Calculations on Ti3InO6 [R3] with PBE+rVV10L yield a computed band gap of 0.00 eV.
Calculations on a sheet of H2NiO2 [P-3m1] (2 layers) with LDA yield a computed band gap of 1.00 eV. Experimentally, H2NiO2 (P-3m1) has an optical gap of 3.7 eV (approximate, p-type, discharged electrode material, optical absorption).
With HSE06, we obtain for the (11-20) In3P2Sb surface [P3m1] (4.4 Å film) a computed band gap of 2.20 eV.
With PBE, we obtain for NaAg3Li4Se4 [P-43m] a computed band gap of 0.73 eV.